Computed values

r2SCAN+rVV10 gives a surface Ti atom (bonded to 10 Ti, and to 2 C, 2 O and Mo of the adsorbate; 0.1 Å below the adsorbate-free surface's top heavy atom) beside reacted Mo(CO)6 (split into C4MoO4 (on Ti), C (on Ti), O (on Ti) and CO (on Ti)) on adsorbate-free Ti (0001) facet (adsorption density 0.84 nm⁻²) (remark: other products may be lower) a bond length Ti-Mo (to the adsorbate) of 2.62 Å.